Ta [Im-3m], Cu on Ta's site
functional: r2SCAN + defect scattering theory
residual resistivity in the dilute limit: 4.36 μΩ cm per at.%